{"compound": "TaH2* → TaH* + H* on the Si-terminated TaSi2(10-12) surface", "method": "optB88-vdW//rev-vdW-DF2", "remark": "this method puts whole depositions too far uphill; the surface itself rearranges", "reaction energy with each species adsorbed separately [eV]": 0.24}
{"compound": "c-CH2CH2CH2CHCH/Rh(211)", "method": "r2SCAN+rVV10//rev-vdW-DF2", "remark": "the same calculation in rev-vdW-DF2 missed its lab check; the slab's lower magnetic state isn't used", "surface binding energy of the adsorbate, Eb (negative if bound) [eV]": -2.19, "formation energy (reference species: CH4(g), H2(g)) [eV]": 3.24}
{"compound": "hexagonal CdSe", "system": "Sb_{Cd} center", "method": "DD-RSH-CAM", "FWHM at 300 K of the luminescence from electron capture by a centre of charge +2 [eV]": 0.34}
{"compound": "a-Ta2O5 slab with 4.7 surface OH per nm²", "system": "reaction [C2H5O]* + Ru(tmm)(CO)3 → [C2H5O]Ru(tmm)(CO)2* + CO (Ru(tmm)(CO)3 = tricarbonyl(trimethylenemethane)ruthenium) at a full inhibitor layer of ethanol (bound by EtOH + OH* → C2H5O* + H2O; 4.7 per nm²), 1.27 nm² cell", "method": "rev-vdW-DF2//r2SCAN+rVV10", "remark": "not checked against measurements; from a constrained structure, not a true saddle; one patch of a glass that a learned potential made; the slab has a lower form; the true top may be higher", "transition-state energy relative to the separated reactants [eV]": 1.79, "ETS − EIS, with the adsorbed state as initial state (IS) [eV]": 2.20}
{"compound": "ordinary germanium-germanium bond near the boundary between nitridated GeO2 and the Ge(001) surface", "system": "1.1 Å into the Ge from interface 2, total charge +1, reaction: Ge-H-Ge → Ge-Ge + H on a nearby anion", "method": "r2SCAN + transition-state theory with a kT/h prefactor", "remark": "one path at one site in one model; the products have a lower arrangement; not checked against measurements", "base-10 logarithm of the reverse rate constant (s⁻¹) including zero-point energy at 125 °C": -14.3, "base-10 logarithm of the reverse rate constant (s⁻¹) including zero-point energy at 400 °C": -3.0}
{"compound": "aqueous species TiF3–OTi(OH)3", "system": "before any attack on the bond shown by the dash", "method": "B3LYP-D4/C-PCM", "distance between the central Ti and the leaving O [Å]": 1.740}
{"compound": "single gas-phase pair of neutral Fe atoms", "system": "lowest electronic state found, relative to the separate atoms", "method": "scalar-relativistic LDA", "remark": "not checked against measurements", "energy relative to the separated atoms at R = 0.6 Å [eV]": 555.1, "energy relative to the separated atoms at R = 0.7 Å [eV]": 297.5, "energy relative to the separated atoms at R = 0.8 Å [eV]": 167.5, "energy relative to the separated atoms at R = 0.9 Å [eV]": 94.70, "energy relative to the separated atoms at R = 1 Å [eV]": 51.95, "energy relative to the separated atoms at R = 1.1 Å [eV]": 27.08}
{"compound": "RP-phase Sr3Ti2O7 with 1 Zr_Ti per 2 f.u.", "system": "stress-free, space group C2, the ideal Ruddlesden-Popper cell's axes a ≤ b", "method": "PBEsol on r2SCAN+rVV10 geometries", "remark": "not checked against measurements", "⟨Z*aa⟩ of Ti [e]": 6.82, "mean Born effective charge Z*bb of Ti [e]": 6.82, "mean cc component of the Born effective charge tensor of Ti [e]": 5.71, "⟨Z*aa⟩ of O [e]": -2.96, "mean Born effective charge Z*bb of O [e]": -2.96, "mean cc component of the Born effective charge tensor of O [e]": -2.78}
{"compound": "the gas-phase reaction Zn(NEtMe)2 → ZnH(NEtMe) + MeN=CHMe", "method": "transition-state theory on PBE0-D3(BJ)", "remark": "not checked against measurements", "log10 of the HPL rate constant k∞ in s⁻¹ at 200 °C": -5.7, "log10 of the HPL rate constant k∞ in s⁻¹ at 300 °C": -2.3, "log10 of the HPL rate constant k∞ in s⁻¹ at 400 °C": 0.0}
{"compound": "Mo", "space_group": "Im-3m, No. 229", "system": "zirconium replacing molybdenum at the 71-degree mixed (1/2)⟨111⟩ dislocation, Burgers vector 1/2⟨111⟩, line along ⟨111⟩, glide plane (110), one defect per 8.1 Å of line", "method": "DFT-PBEsol", "nearest-neighbor distance of Zr at the dislocation core [Å]": 2.76, "Löwdin atomic charge of Zr at the dislocation core [e]": -0.02, "distance r from the core center, most stable site [Å]": 2.3, "excess Voronoi volume of its most stable site in the clean dislocation core [%]": 12.4}
{"compound": "crystalline InAs (F-43m) containing 6.25 Se_As impurities per hundred As sites (1.1×10²¹ cm⁻³)", "system": "periodic array of neutral dopants, at the undoped r2SCAN+rVV10 lattice, no spin-orbit coupling", "method": "LAK on r2SCAN geometries", "remark": "the same calculation in HSE06 missed its lab check; the sampled k-points may miss some valleys", "EF relative to the VB edge [eV]": 1.872, "upward shift of the absorption onset energy [eV]": 1.390, "electron optical mass [mₑ]": 0.271, "ωp (unscreened) [eV]": 2.38}
{"compound": "Al", "space_group": "Fm-3m, No. 225", "system": "freestanding NW (wire axis ∥ [110], D = 2.66 nm), 99 atoms per repeat, 300 K, current along the wire, by projection on atomic spheres", "method": "DFT (r2SCAN)", "remark": "the k-mesh may miscount a channel", "ballistic conductance projected onto the under-coordinated atoms, normalised to the total [%]": 33.0}
{"compound": "Si(NH2)2F-NHSiH3 + H3PO4 reaction in water (Si–N bond breaking, silicon nitride cluster model)", "system": "2 further explicit waters, etchant at 1 mol/L, associative path", "method": "LC-ωPBE-D3(BJ)/SMD//B3LYP-D4", "remark": "this method missed its lab check", "relative Gibbs energy of the pre-reactive complex (25 °C, separated reactants as zero) [kJ mol⁻¹]": -1.3, "ΔG‡(TS1) vs. separated reactants (Si–O formation, 25 °C) [kJ mol⁻¹]": 2.5, "ΔG for forming the first intermediate, an adduct, from the separate reactants at 25 °C [kJ mol⁻¹]": -46.3, "free energy of the second transition state (2 hydrogen transfers) with respect to the isolated reactants at 25 °C [kJ mol⁻¹]": -38.3, "Gibbs free energy of the second intermediate (adduct) relative to the separated reactants at 25 °C [kJ mol⁻¹]": -68.7, "Gibbs free energy of TS3 (Si-O bond formation) relative to the separated reactants at 25 °C [kJ mol⁻¹]": -48.7}
{"compound": "gaseous Pd(O2CH)", "system": "name: (formato)palladium", "method": "ωB97M-V without VV10//ωB97X-D3(BJ)", "remark": "not checked against measurements", "α_iso (static, electronic) [Å3]": 6.46}
{"compound": "Nb", "space_group": "Im-3m, No. 229", "system": "hop of a single Al impurity into an adjacent Nb vacancy, 2.86 Å jump with fractional vector 0.5, 0.5, 0.5", "method": "r2SCAN + a wind-force scattering model", "remark": "this method missed its lab check; its sign is often wrong in transition metals", "wind effective valence times resistivity, K, with the current parallel to the atomic jump (negative sign for a wind force along the electron flow) [μΩ·cm]": 62}
{"compound": "short-circuited thin-film capacitor of (001)-oriented P4mm BaTiO3 contacted by the RuO2 planes of two SrRuO3(001) electrodes", "system": "17 cation planes thick, ending in BaO, cubic perovskite SrRuO3 strained to fit the film, abrupt single-domain model, with Sr in place of all the outermost cations at its top interface, polarized away from the top interface, planes counted from the interface that the polarization points away from", "method": "r2SCAN+rVV10", "remark": "not checked against measurements", "out-of-plane polar cation–anion displacement in cation layer 1 [Å]": 0.06, "out-of-plane polar cation–anion displacement in cation layer 2 [Å]": 0.09, "out-of-plane polar cation–anion displacement in cation layer 3 [Å]": 0.07, "out-of-plane polar cation–anion displacement in cation layer 4 [Å]": 0.08, "out-of-plane polar cation–anion displacement in cation layer 5 [Å]": 0.06, "out-of-plane polar cation–anion displacement in cation layer 6 [Å]": 0.08}
{"compound": "BN* → B* + N* on Al/Rh-terminated RhAl(110)", "method": "RPBE//rev-vdW-DF2", "remark": "not checked against measurements", "reaction energy with each species adsorbed separately [eV]": 1.05}
{"compound": "F_O in low-density a-InGaZnO4 (5.24 g/cm³)", "system": "charge -1, as a fluoride ion, with two electrons trapped near it, with F bonded to Ga at 1.94 Å, Ga at 2.00 Å", "method": "DFT (r2SCAN)", "remark": "a learned potential made the glass", "highest harmonic LVM wavenumber of the defect in a rigid host [cm-1]": 380, "Bader charge on that F atom [e]": -0.79}
{"compound": "rutile TiO2 with 1 La for Ti and 1 Ta for Ti in 8 formula units", "system": "lowest arrangement found, stress-free, space group P1, the ideal rutile cell's axes a ≤ b", "method": "DFT-PBEsol", "remark": "the same calculation in PBEsol on the r2SCAN+rVV10 structure missed its lab check; the rutile cell is partly reconstructed", "a-axis high-frequency permittivity ε∞": 5.12, "ε∞ along b": 5.19, "ε∞ along c": 6.31}
{"compound": "silicon-doped P6₃mc GaN with 2.08% substitution on the gallium sublattice (9.2×10²⁰ dopant atoms/cm³)", "system": "periodic array of neutral dopants, at the undoped r2SCAN lattice", "method": "DFT (r2SCAN)", "remark": "not checked against measurements", "(EF − E_CBM)_SOC − (EF − E_CBM)_noSOC for the rigid-band pristine host with the same number of electrons [eV]": 0.000}
{"compound": "an adlayer of SiCl on Si-terminated C54-TiSi2(111)", "system": "1.36 nm² cell", "method": "optB88-vdW//rev-vdW-DF2", "remark": "not checked against measurements; the surface itself rearranges; at best metastable in rev-vdW-DF2", "average formation energy per adsorbate at a coverage of 5.9 nm⁻², relative to gas-phase SiH4, HCl and H2 [eV]": -1.19, "average formation energy per adsorbate at a coverage of 11.0 nm⁻², relative to gas-phase SiH4, HCl and H2 [eV]": -0.76}
{"compound": "amorphous indium gallium oxide with an atomic In:Ga ratio of 1:5", "system": "O atom (bonded to 3 Ga; 2.88 Å from the defect) at interstitial H (charge -1; as H on metal; nearest metals Ga at 1.6 Å, Ga at 2.6 Å, Ga at 3.1 Å, Ga at 3.2 Å and Ga at 3.3 Å)", "method": "DFT (r2SCAN)", "remark": "such values missed their lab check; a learned potential made the glass; usually not the lowest form at this charge", "¹⁷O quadrupolar coupling constant C_Q [MHz]": 5.78, "EFG asymmetry parameter η": 0.57}
{"compound": "Co", "space_group": "Fm-3m, No. 225", "system": "freestanding NW (wire axis ∥ [110], D = 0.46 nm), 4 atoms per repeat, 300 K, current along the wire", "method": "RPBE on rescaled PBEsol geometries", "remark": "not checked against measurements", "ballistic conductance Gb [G₀]": 4.39, "Sharvin conductance per unit area [×10¹⁵ S/m²]": 1.91, "area-normalized ballistic conductance relative to bulk": 1.20, "σ/σ_bulk (same constant τ)": 1.19, "G↑/(G↑ + G↓) in the ballistic limit (↑ = majority spin) [%]": 34}
{"compound": "Pt2Al3", "space_group": "P-3m1, No. 164", "system": "(0001) top surface, current in that plane and perpendicular to [11-20], single crystal with fully diffuse surfaces", "method": "r2SCAN + a Boltzmann size-effect model", "remark": "not checked against measurements; its bulk resistivity comes from a calculation that missed its lab check", "square-wire resistivity at 295 K and 5 nm linewidth [μΩ·cm]": 30.3, "square-wire resistivity at 295 K and 10 nm linewidth [μΩ·cm]": 17.8, "square-wire resistivity at 295 K and 20 nm linewidth [μΩ·cm]": 11.3}